r2SCAN+rVV10 predicts that Ti8ON3 [C2/m] has a volume per atom of 12.2 Å^3/atom. r2SCAN meta-GGA gives tetragonal PtCu [P4/mmm] a volume per atom of 13.5 Å^3/atom. r2SCAN meta-GGA gives YPdPb [F-43m] a volume per atom of 25.0 Å^3/atom. GGA-PBEsol gives tetragonal Co2ZnSi [P4/mmm] a volume per atom of 10.8 Å^3/atom.